{"formula": "zinc-blende ZnS", "case": "substitutional zirconium impurity at the zinc site, μ_i = μ_i(pure element) for every species", "xc": "r²SCAN with HSE06 band edges", "remark": "not checked against measurements", "midgap formation energy [eV]": 0.01, "stable charge state q at midgap E_F [e]": 2}
{"formula": "zinc-blende CdTe", "sg": "#216", "case": "substitutional sodium impurity at the cadmium site, μ_i = μ_i(pure element) for every species", "xc": "r²SCAN+rVV10 with HSE06 band edges", "remark": "not checked against measurements", "midgap formation energy [eV]": -0.07, "stable charge state q at midgap E_F [e]": -1}
{"formula": "Mg3CdTe4", "sg": "P-43m", "case": "Rh on Mg's site, an ordered alloy, with the pure elements as reservoirs", "xc": "rev-vdW-DF2 with HSE06 band edges", "remark": "not checked against measurements", "midgap formation energy [eV]": 3.39, "stable charge state q at midgap E_F [e]": 0.00}
{"formula": "Al2SbAs", "sg": "P-4m2", "case": "Ga on Al's site, an ordered alloy, with the pure elements as reservoirs", "xc": "rev-vdW-DF2 with HSE06 band edges", "remark": "not checked against measurements", "midgap formation energy [eV]": 0.25, "stable charge state q at midgap E_F [e]": 0.00}
{"formula": "rock-salt PbS", "case": "substitutional erbium impurity at the lead site, μ_i = μ_i(pure element) for every species", "xc": "HSE06", "remark": "the guest's 4f shell is frozen; not checked against measurements", "midgap formation energy [eV]": -4.28, "stable charge state q at midgap E_F [e]": 1, "E_form at the VBM (q = +1) [eV]": -4.68}
{"formula": "BiSbTe3", "sg": "P2/m", "case": "Ti on Bi's site, an ordered alloy, with the pure elements as reservoirs", "xc": "HSE06", "remark": "an unsure finite-size correction; a hybrid suits this metal reservoir poorly; not checked against measurements", "midgap formation energy [eV]": -1.52, "stable charge state q at midgap E_F [e]": 0.00, "E_form at the VBM (q = +1) [eV]": -1.59, "E_form at the VBM (q = 0) [eV]": -1.52, "E_form at the VBM (q = -1) [eV]": -0.90}
{"formula": "MgZn3Se4", "sg": "P-43m", "case": "vanadium (V, which isn't a vacancy) on Zn's site, an ordered alloy, with the pure elements as reservoirs", "xc": "r²SCAN with HSE06 band edges", "remark": "not checked against measurements", "midgap formation energy [eV]": 0.45, "stable charge state q at midgap E_F [e]": 1}
{"formula": "ferroelectric SrBi2Ta2O9", "case": "substitutional hafnium impurity at the strontium site, μ_i = μ_i(pure element) for every species", "xc": "HSE06", "remark": "a hybrid suits this metal reservoir poorly; not checked against measurements", "midgap formation energy [eV]": -1.82, "stable charge state q at midgap E_F [e]": 2, "E_form at the VBM (q = +2) [eV]": -5.58}
{"formula": "MgZn7Se8", "sg": "F-43m", "case": "Ni on Mg's site, an ordered alloy, with the pure elements as reservoirs", "xc": "HSE06", "remark": "a hybrid suits this metal reservoir poorly; not checked against measurements", "midgap formation energy [eV]": 1.76, "stable charge state q at midgap E_F [e]": 0.00, "E_form at the VBM (q = 0) [eV]": 1.76, "E_form at the VBM (q = -1) [eV]": 3.71}
{"formula": "rhombohedral Sb2Te3", "case": "substitutional palladium impurity at the antimony site, μ_i = μ_i(pure element) for every species", "xc": "rev-vdW-DF2 with HSE06 band edges", "remark": "an unsure finite-size correction; not checked against measurements", "midgap formation energy [eV]": 0.15, "stable charge state q at midgap E_F [e]": -1}
{"formula": "ordered AlSb0.75As0.25", "sg": "#215", "case": "magnesium at an interstitial site, ordered compound, μ_i set to the pure elements", "xc": "r²SCAN+rVV10 with HSE06 band edges", "remark": "a lower state may be missing; not checked against measurements", "midgap formation energy [eV]": 0.65, "stable charge state q at midgap E_F [e]": 2}
{"formula": "zinc-blende BN", "case": "substitutional potassium impurity at the boron site, μ_i = μ_i(pure element) for every species", "xc": "HSE06", "remark": "not converged with the cell's size; not checked against measurements", "midgap formation energy [eV]": 16.89, "stable charge state q at midgap E_F [e]": -1, "E_form at the VBM (q = +2) [eV]": 15.16, "E_form at the VBM (q = +1) [eV]": 16.00, "E_form at the VBM (q = 0) [eV]": 17.68, "E_form at the VBM (q = -1) [eV]": 19.79}
{"formula": "ordered In0.25Al0.75P", "sg": "#215", "case": "substitutional calcium impurity at the indium site, ordered compound, μ_i set to the pure elements", "xc": "HSE06", "remark": "a lower state may be missing; not checked against measurements", "midgap formation energy [eV]": 0.19, "stable charge state q at midgap E_F [e]": -1, "E_form at the VBM (q = +1) [eV]": 0.96, "E_form at the VBM (q = -1) [eV]": 1.39}
{"formula": "ordered ZnSe0.25S0.75", "sg": "#215", "case": "substitutional silicon impurity at the sulfur site, ordered compound, μ_i set to the pure elements", "xc": "r²SCAN with HSE06 band edges", "remark": "not checked against measurements", "midgap formation energy [eV]": 4.56, "stable charge state q at midgap E_F [e]": 0.00}
{"formula": "cubic CeO2", "case": "phosphorus at an interstitial site, μ_i = μ_i(pure element) for every species", "xc": "rev-vdW-DF2 with HSE06 band edges", "remark": "a lower state may be missing; an unsure finite-size correction; not checked against measurements", "midgap formation energy [eV]": 0.03, "stable charge state q at midgap E_F [e]": 5}
{"formula": "rhombohedral perovskite LaAlO3", "case": "ruthenium at an interstitial site, μ_i = μ_i(pure element) for every species", "xc": "r²SCAN with HSE06 band edges", "remark": "a lower state may be missing; not checked against measurements", "midgap formation energy [eV]": 7.10, "stable charge state q at midgap E_F [e]": 1}
{"formula": "Ga3AlP4", "sg": "P-43m", "case": "W on Al's site, an ordered alloy, with the pure elements as reservoirs", "xc": "r²SCAN with HSE06 band edges", "remark": "not checked against measurements", "midgap formation energy [eV]": 3.50, "stable charge state q at midgap E_F [e]": 1}
{"formula": "wurtzite ZnO", "sg": "#186", "case": "platinum at an interstitial site, μ_i = μ_i(pure element) for every species", "xc": "r²SCAN with HSE06 band edges", "remark": "a lower state may be missing; not checked against measurements", "midgap formation energy [eV]": 4.03, "stable charge state q at midgap E_F [e]": 1}
{"formula": "orthorhombic Sb2Se3", "case": "substitutional lithium impurity at the antimony site, substitutional on Wyckoff site 4c, surrounded by 6 selenium atoms at a mean 2.95 Å, atoms taken from and returned to the pure elements", "xc": "r²SCAN+rVV10 with HSE06 band edges", "remark": "not checked against measurements", "midgap formation energy [eV]": -1.32, "stable charge state q at midgap E_F [e]": -2}
{"formula": "luzonite Ga0.75Al0.25As", "sg": "#215", "case": "substitutional palladium impurity at the gallium site, ordered compound, μ_i set to the pure elements", "xc": "HSE06", "remark": "a hybrid suits this metal reservoir poorly; not checked against measurements", "midgap formation energy [eV]": 1.90, "stable charge state q at midgap E_F [e]": -1, "E_form at the VBM (q = +1) [eV]": 1.86, "E_form at the VBM (q = 0) [eV]": 2.09, "E_form at the VBM (q = -1) [eV]": 2.74, "E_form at the VBM (q = -2) [eV]": 3.88}
{"formula": "YAl3N4", "sg": "#8", "case": "substitutional beryllium impurity at the yttrium site, ordered compound, μ_i set to the pure elements", "xc": "HSE06", "remark": "a hybrid suits this metal reservoir poorly; not checked against measurements", "midgap formation energy [eV]": 0.95, "stable charge state q at midgap E_F [e]": -1, "E_form at the VBM (q = +1) [eV]": -0.26, "E_form at the VBM (q = -1) [eV]": 2.82}
{"formula": "Si2CN4", "sg": "Aea2", "case": "interstitial K, with the pure elements as reservoirs", "xc": "HSE06", "remark": "a lower state may be missing; not checked against measurements", "midgap formation energy [eV]": -0.60, "stable charge state q at midgap E_F [e]": 1, "E_form at the VBM (q = +1) [eV]": -3.49}
{"formula": "ordered Ga0.5Al0.5Sb", "sg": "#115", "case": "substitutional potassium impurity at the aluminum site, ordered compound, μ_i set to the pure elements", "xc": "rev-vdW-DF2 with HSE06 band edges", "remark": "not converged with the cell's size; not checked against measurements", "midgap formation energy [eV]": 2.27, "stable charge state q at midgap E_F [e]": -2}
{"formula": "PbZrO3", "sg": "Pbam", "case": "B on Zr's site, with the pure elements as reservoirs", "xc": "rev-vdW-DF2 with HSE06 band edges", "remark": "not checked against measurements", "midgap formation energy [eV]": 4.83, "stable charge state q at midgap E_F [e]": -1}
{"formula": "Al7BN8", "sg": "#8", "case": "arsenic at an interstitial site, ordered compound, μ_i set to the pure elements", "xc": "HSE06", "remark": "a lower state may be missing; not checked against measurements", "midgap formation energy [eV]": 5.06, "E_form at the VBM (q = +1) [eV]": 2.54}
{"formula": "ordered Ga0.875Al0.125As", "sg": "#216", "case": "substitutional magnesium impurity at the gallium site, ordered alloy, Wyckoff 24g, coordinated by 4 As at an average 2.46 Å, chemical potentials set to the elemental phases (all Δμ = 0)", "xc": "r²SCAN with HSE06 band edges", "remark": "not checked against measurements", "midgap formation energy [eV]": -0.05, "stable charge state q at midgap E_F [e]": -1}
{"formula": "ferroelectric LiNbO3", "sg": "#161", "case": "substitutional strontium impurity at the niobium site, μ_i = μ_i(pure element) for every species", "xc": "r²SCAN with HSE06 band edges", "remark": "not converged with the cell's size; not checked against measurements", "midgap formation energy [eV]": 5.36, "stable charge state q at midgap E_F [e]": -3}
{"formula": "ordered Hf0.5Zr0.5O2", "sg": "#4", "case": "substitutional beryllium impurity at the zirconium site, ordered compound, μ_i set to the pure elements", "xc": "r²SCAN with HSE06 band edges", "remark": "not checked against measurements", "midgap formation energy [eV]": 5.53, "stable charge state q at midgap E_F [e]": -2}
{"formula": "Ge4Se3S", "sg": "P-1", "case": "Sr on Ge's site, an ordered alloy, on the 2i site with 1 S + 2 Se neighbours at a mean 2.53 Å, with the pure elements as reservoirs", "xc": "HSE06", "remark": "not checked against measurements", "midgap formation energy [eV]": -3.62, "stable charge state q at midgap E_F [e]": 0.00, "E_form at the VBM (q = 0) [eV]": -3.62}
{"formula": "zinc-blende BP", "case": "substitutional cadmium impurity at the boron site, μ_i = μ_i(pure element) for every species", "xc": "HSE06", "remark": "not converged with the cell's size; not checked against measurements", "midgap formation energy [eV]": 5.46, "stable charge state q at midgap E_F [e]": -1, "E_form at the VBM (q = +1) [eV]": 5.50, "E_form at the VBM (q = 0) [eV]": 5.71, "E_form at the VBM (q = -1) [eV]": 6.44}
{"formula": "ordered Sc0.125Al0.875N", "sg": "#8", "case": "substitutional bromine impurity at the nitrogen site, ordered alloy, Wyckoff position 2a, coordinated by 4 Al at an average distance of 1.94 Å, chemical potentials referenced to the elemental phases", "xc": "HSE06", "remark": "not checked against measurements", "midgap formation energy [eV]": 3.25, "stable charge state q at midgap E_F [e]": 2, "E_form at the VBM (q = +2) [eV]": -2.10, "E_form at the VBM (q = 0) [eV]": 7.91}
{"formula": "alpha-Ga2O3", "sg": "#167", "case": "manganese at an interstitial site, μ_i = μ_i(pure element) for every species", "xc": "rev-vdW-DF2 with HSE06 band edges", "remark": "a lower state may be missing; an unsure finite-size correction; not checked against measurements", "midgap formation energy [eV]": 0.12, "stable charge state q at midgap E_F [e]": 3}